Calculated properties

Crystal	Space group	Functional	Atomic volume [Å³/atom]
trigonal Zr7C2	P3, no. 143	r2SCAN	19.7
triclinic Sr6C	P-1, no. 2	r2SCAN	48.3
orthorhombic Ti5Mn4SnH4	Cmmm, no. 65	r2SCAN	12.2
MgZrSe3	Fddd	r2SCAN+rVV10	23.8
rhombohedral PbF	R-3m, no. 166	r2SCAN+rVV10	19.5
monoclinic VOF	P2/m, no. 10	r2SCAN+U	10.8
orthorhombic BiFe4SbO9	Pmc2_1, no. 26	r2SCAN+U	13.5
Fe7Al8	P4/mmm	r2SCAN	13.1